* Ti-for-Sc substitution at the Σ11 (113)[1-10] STGB of L1₂-ordered Al3Sc, 0.9 solute atoms per nm²: RPBE (remark: not checked against measurements) segregation energy from the same sort of site in bulk Al3Sc (negative if bound) (most stable site) -0.17 eV